Computed values

r2SCAN gives Sc2FeCo3(10-10) surface (space group No. 194) (film 4.2 angstroms in thickness) a density of states within about 0.2 eV of the Fermi level of 0.812 states/eV per atom, a spin polarisation near the Fermi level of -48.43 % and a largest spin moment on one atom of 2.827 μB.
r2SCAN gives the (10-11) surface of VNi6Ge6 (space group P6/mmm) (3.8 Å film) a density of states within about 0.2 eV of the Fermi level of 0.653 states/eV per atom, a spin polarisation near the Fermi level of 10.38 % and a largest spin moment on one atom of 2.547 μB.
r2SCAN+rVV10 gives a 2D slab of Cu2MoBr6 (space group No. 148) (N = 2 layers) a density of states within about 0.2 eV of the Fermi level of 0.623 states/eV per atom, a spin polarisation near the Fermi level of 98.50 % and a largest spin moment on one atom of 2.010 μB.
r2SCAN predicts that the (110) surface of PtCu (space group Pmc21) (7.9 Å film) has a density of states within about 0.2 eV of the Fermi level of 0.787 states/eV per atom.
r2SCAN gives the (11-20) surface of TaNbC2 (space group R3m) (7.7 Å film) a density of states within about 0.2 eV of the Fermi level of 0.411 states/eV per atom.
MS-PBEl predicts that La4BBrCl4 (space group No. 12) has a density of states within about 0.2 eV of the Fermi level of 0.443 states/eV per atom.
MVS gives the (101) surface of WMo4Si3 (space group I4/mcm) (6.6 Å film) a density of states within about 0.2 eV of the Fermi level of 0.730 states/eV per atom.
LDA gives a (10-10)-cut slab of BaSr2Au6 (approximately 7 Å in thickness, {11-20}-oriented in the parent hexagonal frame, platinum in place of the outermost gold) a density of states within about 0.2 eV of the Fermi level of 0.795 states/eV per atom.
PBEsol predicts that PdNi2Au3Sn6(10-10) surface (space group No. 164) (film 3.6 angstroms in thickness) has a density of states within about 0.2 eV of the Fermi level of 0.607 states/eV per atom.
HSEsol predicts that PdNiIn3(10-10) surface (space group No. 164) (film 3.8 angstroms in thickness) (remark: doubtful) has a density of states within about 0.2 eV of the Fermi level of 0.573 states/eV per atom.
r2SCAN-L predicts that In4SbSe3(100) surface (space group No. 139) (film 14.7 angstroms in thickness) has a density of states within about 0.2 eV of the Fermi level of 0.369 states/eV per atom.
rev-vdW-DF2 predicts that a 2D slab of SbSe (space group No. 12) (N = 3 layers) has a density of states within about 0.2 eV of the Fermi level of 0.109 states/eV per atom.
SCAN+rVV10 gives the (100) surface of Ba3Sr (space group C2/m) (15.3 Å film) a density of states within about 0.2 eV of the Fermi level of 1.598 states/eV per atom.
optPBE-vdW predicts that RuCo3(11-20) surface (space group No. 187) (film 6.4 angstroms in thickness) has a density of states within about 0.2 eV of the Fermi level of 1.294 states/eV per atom, a spin polarisation near the Fermi level of -38.48 % and a largest spin moment on one atom of 1.818 μB.
rMS-RPBEl predicts that CrIr3(311) surface (space group No. 221) (film 6.8 angstroms in thickness) has a density of states within about 0.2 eV of the Fermi level of 1.016 states/eV per atom, a spin polarisation near the Fermi level of 22.31 % and a largest spin moment on one atom of 3.152 μB.
r2SCAN gives Sc3Pt3CuGe2(10-10) surface (space group No. 189) (film 11.4 angstroms in thickness) a density of states within about 0.2 eV of the Fermi level of 0.617 states/eV per atom.